First-principles data

Formula & Space group & Method & Result \\
\hline
K4P2S6·4H2O & P21/c, No. 14 & r2SCAN & calculated E_gap 3.3 eV \\
AgZn4Ga5 & C2/m, No. 12 & r2SCAN & mean Bader basin volume V_Bader of Ag 19.2 Å3; mean Bader basin volume V_Bader of Zn 14.8 Å3; mean Bader basin volume V_Bader of Ga 18.4 Å3 \\